Computed values

We ran r2SCAN ΔSCF on the O atom (of those within 4 Å) whose 1s level changes most at an O vacancy holding one H (charge -1; with two electrons trapped on metals) in melt-quenched amorphous InGaZnO₄ (quench rate 270 K/ps) (remark: not checked against measurements; a learned potential made the glass; most sites may ionize in a larger cell; some sites aren't minima in HSE06; most sites include a lasting rearrangement of the glass; most sites are probably less stable than at charge +1) and found that its intersite spread in the chemical shift of the O 1s photoelectron binding energy (1σ, 22 sites) is 0.59 eV.